Simulation summary

titania (TiO₂) (P6₂22), neutral O self-interstitial, 27-atom cell by DFT (PBEsol) => largest atomic shift in the host crystal 0.351 angstrom
α-sodium metaaluminate, neutral H interstitial, 52-atom cell by DFT (PBE) => largest atomic shift in the host crystal 0.116 angstrom
Ba₃SnS₅ (I4/mcm), neutral S vacancy defect (6-fold site), 36-atom cell by DFT (PBEsol) => largest atomic shift in the host crystal 0.535 angstrom
Ga₁₀AlInP₁₀As₂ (P1), neutral As self-interstitial, 24-atom cell by DFT (PBEsol) => largest atomic shift in the host crystal 1.050 angstrom